Calculated properties

Fe$_2$HfSe$_4$ (R$\bar{3}$m, No. 166) was studied in r2SCAN+rVV10, where its net magnetization equals 0.00 Bohr magnetons per atom.

Within r2SCAN+rVV10, HgAl$_2$O$_4$ (P2$_1$/c, No. 14) is found to have a cell volume per atom of 11.3 Å^3/atom.